Simulation summary

Within ωB97M-V//r2SCAN+rVV10, the reaction Al* + 3 F* + 2 HBr(g) → Al vacancy + AlFBr2(g) + 2 HF(g) at a top Al atom (originally bonded to 2 O and 2 F) on amorphous Al2O3 with 7.2×10¹⁴ F atoms/cm² (A = 1.11 nm² per surface cell) (remark: r2SCAN+rVV10 missed its lab check on which materials etch; one patch of a glass that a learned potential made; the surface is metastable, as it has a lower form) is found to have an overall reaction energy per atom removed of 3.59 eV.
Within ωB97M-V//ωB97X-D3(BJ), the gas-phase dissociative electron attachment e⁻ + CH3C≡CH → CH3CC + H⁻ (parent molecule: propyne) (remark: not checked against measurements) is found to have a thermochemical threshold energy at 0 K of 5.06 eV.
Within r2SCAN+rVV10, an inhibitor layer of HCOOH (bound by HCOOH + OH* → CHO2* + H2O) on amorphous HfO2 with 6.7 OH/nm² (in-plane cell area 1.19 nm², areal density of 0.8 molecules/nm²) (remark: one patch of a glass that a learned potential made) is found to have a fraction of the surface covered by the molecules' van der Waals spheres of 0.12, a diameter of the widest opening of 10.2 Å and a mean height of the molecules' top atoms above the surface of 2.9 Å.
A germanium vacancy (V_{Ge}) in diamond-cubic germanium (Fd-3m, No. 227) (total spin moment of 1 μB in the -3 charge state and 0 μB in the -4 charge state) was studied in DFT-r2SCAN (remark: one charge would lose its carrier to a band; the carrier changes its orbital on the way; depends on the cell's size; such barriers missed their lab check, and real ones can be far lower), where its Marcus capture barrier (electron capture at charge -3) equals 0.29 eV and its Marcus capture barrier (hole capture at charge -4) equals 2.22 eV.
Within HSE06 ΔSCF on r2SCAN+rVV10 geometries, a C atom (in C6H16NSi; bonded to H, 2 C and N; one of 2 alike) of reacted SiH3(NiPr2) (split into C6H16NSi (on Si) and H (on Si)) on Si(100)-p(2×2) (clean, buckled dimers) (surface coverage 0.85 nm⁻²) (remark: not checked against measurements; other products may be lower) is found to have a core-level C 1s binding-energy shift (relative to C bonded to H, N and 2 C in gaseous SiH3(NiPr2)) of -0.04 eV.
Within r2SCAN ΔSCF, the nearest metal to an H on metal at an O vacancy holding one H (charge -1; with two electrons trapped on metals) in a-InGaZnO4 model prepared by cooling at 3 K/ps (remark: not checked against measurements; a learned potential made the glass; without the cell's charged background, about 0.2 eV higher per unit of positive charge; most sites may ionize in a larger cell; most sites are probably less stable than at charge +1) is found to have a core-level In 3d binding-energy shift (relative to its element's mean in the defect-free film, mean over 5 sites where that is In) of -0.17 eV, a core-level In 3d binding-energy shift (relative to its element's mean in the defect-free film, lowest of 5 sites where that is In) of -0.58 eV and a core-level In 3d binding-energy shift (relative to its element's mean in the defect-free film, highest of 5 sites where that is In) of 0.22 eV.
Within HSE06 on r2SCAN+rVV10 geometries, wurtzite GaN doped with 16.7% In on the cation sites ((0001) film, equibiaxial strain +3%, one SQS realization, cell contents Ga40In8N48) (remark: this method missed its lab check) is found to have a calculated band gap (counting any defect levels) of 2.31 eV.
An In atom (bonded to 5 O; 3.77 Å from the defect) at an O vacancy holding two H (charge +2; as one H on metal and a hydroxyl; the missing O was bonded to 3 In; nearest metals In at 2.1 Å, In at 2.5 Å, Zn at 2.8 Å, In at 2.9 Å and Zn at 3.4 Å) in amorphous mixed oxide of indium, gallium and zinc in the atomic proportions 4:2:3 was studied in LAK on r2SCAN geometries (remark: such values missed their lab check, which had only other elements; a learned potential made the glass), where its quadrupole coupling C_Q of ¹¹⁵In equals -233 MHz.
Ru2Si (Pnma, No. 62) ((011)-oriented single crystal, current in the (011) plane at 90° to [100], completely diffuse boundary scattering at the surfaces) was studied in r2SCAN + a Boltzmann size-effect model (remark: not checked against measurements; its bulk resistivity comes from a calculation that missed its lab check), where its thin-film resistivity at 295 K (5 nm thick) equals 57.9 μΩ cm, its thin-film resistivity at 295 K (10 nm thick) equals 49.6 μΩ cm and its thin-film resistivity at 295 K (20 nm thick) equals 45.5 μΩ cm.
Within DFT-HSE06, interstitial phosphorus (P_{i}) in zinc-blende gallium monophosphide (most stable geometry for each charge state) (remark: not checked against measurements) is found to have a transition level above the valence band top at a hydrostatic volume change of -1.5% (0/-1) of 1.234 eV, a transition level above the valence band top at a hydrostatic volume change of +1.5% (0/-1) of 1.229 eV, a transition level above the valence band top at -1% strain under uniaxial stress along [110] in the most favourable orientation (0/-1) of 1.191 eV and a transition level above the valence band top at +1% strain under uniaxial stress along [110] in the most favourable orientation (0/-1) of 1.207 eV.
Within unimolecular rate theory on ωB97M(2)//PBE0-D3(BJ), gaseous AlI3 (10 Pa mixed with 100 Pa of N2) (remark: the same calculation in ωB97M-V missed its lab check on main-group rates; faster routes may be missing) is found to have a log10 of an upper bound on the total one-step unimolecular decomposition rate in s⁻¹ (100 °C) of -31.8, a log10 of an upper bound on the total one-step unimolecular decomposition rate in s⁻¹ (200 °C) of -22.0, a log10 of an upper bound on the total one-step unimolecular decomposition rate in s⁻¹ (300 °C) of -16.1 and a log10 of an upper bound on the total one-step unimolecular decomposition rate in s⁻¹ (400 °C) of -12.0.
an N vacancy near the heterointerface of Al0.25Ga0.75N grown pseudomorphically on GaN(0001) (1.0 Å into the Al0.25Ga0.75N from interface 1, the Ga face, (0001), of GaN against Al0.25Ga0.75N, total charge +2, reaction: H in the N vacancy → the vacancy + H on a nearby anion) was studied in HISS + transition-state theory with a kT/h prefactor (remark: one path at one site in one model; not checked against measurements), where its log10 of the zero-point-corrected forward rate per second (at 125 °C) equals -20.7 and its log10 of the zero-point-corrected forward rate per second (at 400 °C) equals -6.7.
Within DFT-HSE06, an added F atom (bonded to 1 Si at 1.59 Å; 1.1 Å into the amorphous SiO2 from the interface) at a Si dangling bond (backed by three C) with added F (charge 0; 0.3 Å into the amorphous SiO2 from the interface) in a stack of 4H-SiC(1-100)/SiO2 interface structure (remark: one small model of the interface) is found to have an intrinsic-atomic-orbital (IAO) charge of F (ground state) of -0.52 e.
the reaction Co(CH2CHCH2)(CO)3(g) + 4 SiH3Cl(g) → CoSi2(s) + CH3CHCH2(g) + 2 SiCl2(g) + 3 CO(g) + 11/2 H2(g) was studied in RPBE//rev-vdW-DF2 (remark: this method missed its lab check, putting depositions too far uphill), where its electronic reaction energy equals 2.88 eV, its reaction free energy with each gas at 1 bar (200 °C) equals -1.44 eV, its reaction free energy with each gas at 1 bar (300 °C) equals -2.26 eV and its reaction free energy with each gas at 1 bar (400 °C) equals -3.08 eV.
the first intermediate in the aqueous cleavage of the Si-C bond of Si(OH)3-C≡CH (a cluster model of a low-k film, as made or after a plasma) by HF2⁻ (3 further explicit waters, etchant at 1 mol/L, associative path; at this point: adduct) was studied in ωB97M-V/SMD//B3LYP-D4, where its Si-C Wiberg bond order (bond to the leaving group) equals 0.71, its intrinsic atomic orbital charge on the central Si equals 1.82 e, its intrinsic atomic orbital charge on the leaving C equals -0.46 e and its Si-F Wiberg bond order (new bond) equals 0.46.
Within B3LYP-D4/C-PCM with 12 explicit outer waters, [CoCl3(OH)]²⁻(aq) (tetrahedral, quartet) is found to have a mean bond length from Co to Cl of 2.338 Å, a mean bond length from Co to hydroxide of 1.941 Å, a number of hydrogen bonds donated to the outer waters of 1 and a number of hydrogen bonds accepted from the outer waters of 8.
La2TeI2 (R-3m, No. 166) (r²SCAN geometry) was studied in LAK + Boltzmann transport with a constant mean free path (remark: not checked against measurements; without dispersion, so weakly bound layers or chains may lie too far apart), where its transverse orbital magnetoresistance Δρ/ρ (averaged over three axes, with field times mean free path at 100 T nm) equals 2.6 %, its transverse orbital magnetoresistance Δρ/ρ (averaged over three axes, with field times mean free path at 1000 T nm) equals 91 %, its longitudinal orbital magnetoresistance Δρ/ρ (averaged over three axes, with field times mean free path at 100 T nm) equals 4.1 % and its longitudinal orbital magnetoresistance Δρ/ρ (averaged over three axes, with field times mean free path at 1000 T nm) equals 110 %.
Interstitial Ta in WO3 (P21/c) was studied in DFT-r2SCAN, where its distance from the Ta atom to its nearest neighbour, O (charge +5) equals 1.95 Å.
the surface reaction (CH3)2NNH2(a) → CH3N(CH3)NH(a) + H(a) on the N termination of ε-TaN(10-11) was studied in harmonic transition-state theory on r2SCAN+rVV10//rev-vdW-DF2 (remark: the same calculation in rev-vdW-DF2 missed its lab check on barriers), where its log10 of the forward rate constant in s⁻¹ (200 °C) equals 9.8, its log10 of the forward rate constant in s⁻¹ (300 °C) equals 10.4, its log10 of the forward rate constant in s⁻¹ (400 °C) equals 10.7, its log10 of the backward rate constant in s⁻¹ (300 °C, per site at unit coverages) equals -3.7 and its log10 of the reaction probability per collision from the gas (300 °C) equals 0.0.
Within HSE06 on r2SCAN geometries, heavily doped SiGe (F-43m) with 3.12% substitution of Si by Bi ([Bi] = 7.3×10²⁰ cm⁻³) (long-range-ordered alloy, regularly spaced neutral dopants, constrained to the pristine r2SCAN cell, no SO coupling) (remark: not checked against measurements) is found to have a shift on doping of the lowest level into which the conduction band edge splits of -0.088 eV, a spectral weight of the lowest level into which the conduction band edge splits of 87 %, a shift on doping of the second-lowest level into which the conduction band edge splits of 0.079 eV and a spectral weight of the second-lowest level into which the conduction band edge splits of 8 %.
The reaction Hf-O + H2O → Hf-OH + H-O of one molecule with one Hf-O bond in non-crystalline Hf2Si2O5N2 (pre-reaction complex at one 2.21 Å bond chosen for its low TS energy, attacked Hf coordinated by 6 O, leaving O by 3 Hf at 99° and 137° to that bond) was studied in r2SCAN+rVV10 (remark: a learned potential made the glass; other bonds change too), where its Bader charge of the attacked Hf equals 2.65 e, its Bader charge of the leaving O equals -1.28 e, its Bader charge of the molecule's O equals -1.34 e and its Bader charge of the transferred H equals 0.67 e.
The initial uptake of tetrakis(dimethylamido)hafnium after the inhibitor hexamethyldisilazane (100 Pa; a full layer wherever it stays) on pair of bare W(110) and, as its reference, amorphous HfO2 with 6.7 OH/nm² (precursor pressure at the surface 10 Pa) was studied in transition-state theory on optB88-vdW//r2SCAN+rVV10 (no better than guessing on published processes) (remark: r2SCAN+rVV10 missed its lab check on sticking probabilities; first steps on ideal surfaces, not a film's selectivity; one patch of a glass that a learned potential made; the limits are for a further step that takes 1 s or no time; this approach missed its lab check on selectivity), where its lower limit of log10 of the uptake rate on W(110) over that on HfO2 (150 °C) equals -7.1, its lower limit of log10 of the uptake rate on W(110) over that on HfO2 (250 °C) equals -5.7, its upper limit of log10 of the uptake rate on W(110) over that on HfO2 (150 °C) equals 5.2 and its upper limit of log10 of the uptake rate on W(110) over that on HfO2 (250 °C) equals 4.0.
Within r2SCAN+rVV10, the reaction Si-H + CH3OH → Si-OCH3 + H2 of one molecule with one Si-H bond in hydrogenated a-SiCN containing 39 atom % H (Si36N22C28H54 supercell) (at one 1.49 Å bond picked as typical, with the attacked Si bonded to 1 H, 2 N and 1 C, and the leaving H to 1 Si, with the molecule beside it, before it reacts) (remark: the glass is a bond-switching model) is found to have a Bader charge of the attacked Si of 2.91 e, a Bader charge of the leaving H of -0.68 e, a Bader charge of the molecule's O of -1.19 e and a Bader charge of the transferred H of 0.62 e.
Within rev-vdW-DF2, CH3CH(CH3)NCHCHNH adsorbed on Ni/Si-terminated NiSi(111) (remark: the surface itself rearranges) is found to have a zero-point energy change on adsorption of 0.06 eV, a net Bader charge on the adsorbate of -2.50 e, a work function change on adsorption (one adsorbate per 1.16 nm²) of -0.93 eV and a highest harmonic wavenumber of the adsorbate of 3343 cm-1.